Simulation summary

LAK ΔSCF on r2SCAN geometries gives an In atom (with a share of the trapped electrons; neighbours O at 2.09, 2.16, 2.25 and 2.28 Å; nearest metal In at 2.84 Å; 1.96 Å from the defect) at an O vacancy (charge 0; the missing O was bonded to 4 In; nearest metals In at 1.4 Å, In at 2.0 Å, In at 2.4 Å, In at 2.8 Å and Zn at 3.7 Å) in amorphous In-Zn-O with In:Zn = 2:1 (remark: not checked against measurements; a learned potential made the glass) a core-level In 3d binding-energy shift (relative to its element's mean in the defect-free film) of -0.11 eV.